Computed values

* AgTe2 in P-3m1, (01-11)-oriented surface: r²SCAN+rVV10 surface energy 0.3 J/m2
* As2KLiZn2 in P-3m1, (11-20)-oriented surface: r²SCAN+rVV10 surface energy 0.6 J/m2
* Ba3SSn in Pnma, (100)-oriented surface: r²SCAN+rVV10 surface energy 0.5 J/m2
* Al3Ge10P3 in Pmm2, (010) surface: r²SCAN+rVV10 (remark: may be polar) surface energy 1.1 J/m2
* LaOS in Cmce, (111)-oriented surface: r²SCAN surface energy 0.8 J/m2
* InSi2P in Pmn21, (110) surface: r²SCAN+rVV10 surface energy 0.9 J/m2
* BiO4Sc in Cmmm, (100)-oriented surface: r²SCAN surface energy 0.7 J/m2
* Ac4Si3 in I-43d, (100)-oriented surface: r²SCAN surface energy 0.9 J/m2
* Ge2N7NbThZr in Cmm2, (010)-oriented surface: r²SCAN (remark: may be polar) surface energy 1.4 J/m2
* RhAsTe in P213, (201) surface: r²SCAN surface energy 1.2 J/m2
* Mg2O8W3 in P6_3mc, (10-13)-oriented surface: r²SCAN (remark: may be polar) surface energy 1.6 J/m2
* BeO3Pt in R-3c, (10-11)-oriented surface: r²SCAN surface energy 1.9 J/m2
* As2PRu3Ti3 in P-62m, (20-21)-oriented surface: r²SCAN+rVV10 surface energy 1.9 J/m2
* Co4LuY in F-43m, (331)-oriented surface: r²SCAN surface energy 1.7 J/m2
* nitrogen trifluoride in R3m, (12-32)-oriented surface: r²SCAN+rVV10 surface energy 0.1 J/m2
* Ge3In3Li2 in Imm2, (021)-oriented surface: r²SCAN surface energy 0.7 J/m2
* MgSn4Te5 in I4/m, (112)-oriented surface: r²SCAN+rVV10 surface energy 0.4 J/m2
* BPt8Si3 in Cm, (001)-oriented surface: r²SCAN surface energy 1.2 J/m2
* Ni4BeSi in C2/m, (111) surface, no spin: r²SCAN surface energy 2.4 J/m2
* Al2NiZr in Cmcm, (010)-oriented surface, NM calculation: r²SCAN+rVV10 surface energy 2.2 J/m2
* B4SSc3 in R-3m, (01-15)-oriented surface: r²SCAN surface energy 1.8 J/m2
* CdAlGe3Si3AsS in R3m, (11-23) surface: r²SCAN (remark: may be polar) surface energy 1.1 J/m2
* AlAuLi2Sb2 in I-42d, (211)-oriented surface: r²SCAN (remark: may be polar) surface energy 0.4 J/m2
* MgSb2Se2S2 in C2/m, (10-1) surface: r²SCAN surface energy 0.1 J/m2